Calculated properties

When MgZnSn2As4 [No. 82] is calculated with HSE06 hybrid DFT, the calculated least direct gap is 0.98 eV.
When the ZrNbN2 (100) surface [No. 123] is calculated with r2SCAN+rVV10, the work function is 2.5 eV.
When the TaSi15C16 (010) surface [No. 8] is calculated with r2SCAN meta-GGA, the surface energy is 2.5 J/m2.
When RhGe15Te8Se8 [No. 1] is calculated with r2SCAN meta-GGA, the largest atomic moment is 0.53 μB, the magnetisation is 0.00 T and the lead of parallel spins over the best other order is -7 meV per magnetic atom.
When HgHfF6 [R-3] is calculated with r2SCAN meta-GGA, the energy of formation is -3.1 eV/atom.
When MgHg4Te5 [No. 82] is calculated with r2SCAN+rVV10, the energy of formation is -0.3 eV/atom.
When BaLa4O6 [No. 63] is calculated with r2SCAN meta-GGA, the bulk modulus is 107 GPa.
When the (001) face of caesium lead bromide (CsPbBr3) [No. 62] is calculated with r2SCAN+rVV10, the surface energy is 0.2 J/m2.
When Ta3Ga2 [No. 127] is calculated with r2SCAN+rVV10, the density is 13.92 g/cm³, the energy above competing phases is -42 meV/atom, the cohesive energy is 6.60 eV/atom and the states at Fermi level is 0.29 per eV per atom.
When L-antimony(III) oxide fluoride is calculated with G0W0 with the Bethe-Salpeter equation (from r2SCAN) (remark: estimated for the indirect exciton, with the direct one at 5.13 eV), the calculated optical gap by G0W0 and the Bethe-Salpeter equation is 4.75 eV.
When the (001) surface of Ti8CN2 [C2/m] is calculated with r2SCAN meta-GGA, the work function is 4.2 eV.
We ran r2SCAN meta-GGA on the (01-12) surface of Sm2CuIn3 [P3m1] and found that its surface energy is 1.1 J/m2.